DFT results

With HSE06-D3//r²SCAN+rVV10, we obtain for EtNH2 adsorbed on amorphous SiO2 with 4.1 OH per nm² (0.69 intact molecules per nm²) (remark: the same calculation in r2SCAN+rVV10 missed its lab check; one small patch, and a learned potential made the glass; the surface is metastable, as it has a lower form) an E_ad (negative values indicate attraction to the surface) of -1.15 eV.